DFT results

Formula; Case; Method; Remark; ΔE_B(As 3d) with respect to the mean E_B inside the In0.5Ga0.5As without the defect [eV]; Initial-state As 3d CLS vs. the mean line of the defect-free In0.5Ga0.5As interior [eV]; Final-state shift ΔE_fin(As 3d) relative to the defect-free In0.5Ga0.5As interior mean [eV]
Al2O3 on In0.5Ga0.5As(110); "As atom (bonded to 2 Ga at 2.44 to 2.47 Å and 1 In at 2.63 Å; 1.6 Å from the defect's centre; 0.6 Å into the In0.5Ga0.5As from the interface) at an As dangling bond (backed by two Ga and one In) with added F (charge -2; 1.7 Å into the In0.5Ga0.5As from the interface) in a stack"; PBEsol ΔSCF on HSE06 geometries; "atoms' shifts narrowly missed their lab check; one small model of the interface; the alloy is an ordered stand-in; the passivant doesn't stay bonded at the defect; the defect has rebonded away from its first site"; -0.76; -0.91; 0.15